Calculated properties

DFT-r2SCAN run on Sn2Ge2STe3 in R3m, -1.5% biaxial strain in the (0001) plane finished: ΔE vs. the undeformed cell = 3.087 meV per atom, average in-plane stress (σxx + σyy)/2 (tensile > 0) = -1.134 GPa
AM05 run on trigonal Al3BAs3Sb in P3m1 finished: theoretical VBM–CBM gap = 0.00 eV
DFT-PBEsol run on C54 TiSi2 in Fddd, +0.8% biaxial strain in the (100) plane finished: density of states within about 0.2 eV of the Fermi energy = 0.373 states/eV per atom, free-carrier plasma energy averaged over all directions = 5.090 eV, directionally averaged resistivity–mean free path product = 12.27 10⁻¹⁶ Ω m², ΔE vs. the undeformed cell = 2.129 meV per atom, average in-plane stress (σxx + σyy)/2 (tensile > 0) = 2.998 GPa; vs measured: unstrained TiSi2 (Fddd): plasma energy 4.2 eV (optical)
r²SCAN+SOC run on hexagonal Al3Ta4 in P6/mmm finished: formation energy per atom = -0.26 eV/atom
CHGNet 0.3.0 (machine-learned potential) run on orthorhombic Al4AuPt5Ca2 in Cmmm, +1.5% uniaxial strain along [001] (remark: without LO-TO splitting) finished: maximum zone-center phonon frequency (no LO-TO splitting) = 316 1/cm
DFT-r2SCAN run on LaAg4In in F-43m (remark: without LO-TO splitting) finished: maximum zone-center phonon frequency (no LO-TO splitting) = 212 1/cm
DFT (LDA) run on trigonal GaZn2 in P-3m1 finished: theoretical VBM–CBM gap = 0.00 eV
SOGGA11 run on tetragonal NbAs in I4_1md, +1.2% biaxial strain in the (100) plane finished: lowest zone-centre optic mode frequency (negative when imaginary) = 136.6 1/cm
DFT-PBEsol run on orthorhombic ZnHgCdTe3 in Imm2 finished: average volume per atom = 32.1 Å³ per atom
DFT-PBEsol run on hexagonal GaCuTi4C2 in P-6m2 finished: lowest zone-centre optic mode frequency (negative when imaginary) = 63.98 1/cm
DFT-PBEsol run on orthorhombic GaCa2Ge in Amm2 finished: density of states within about 0.2 eV of the Fermi energy = 0.314 states/eV per atom, average vF = 4.237 10⁵ m/s, G_Hill = 34.91 GPa, Young's modulus E in the Hill approximation = 83.81 GPa, free-carrier plasma energy averaged over all directions = 2.520 eV, directionally averaged resistivity–mean free path product = 37.15 10⁻¹⁶ Ω m²
PET-MAD-S 1.6 (machine-learned potential) run on Nb3W5 in Im-3m finished: G_Hill = 81.35 GPa, Young's modulus E in the Hill approximation = 212.8 GPa, elastic stiffness coefficient c11 = 293.7 GPa, elastic stiffness coefficient c12 = 130.4 GPa, elastic stiffness coefficient c44 = 81.15 GPa, Poisson's ratio νH in the Hill approximation = 0.308